| formula | space group | case | method | ionisation energy [eV] |
|---|---|---|---|---|
| UB2O6 | C2/c | sheet, 1 layer | rVV10 | 8.13 |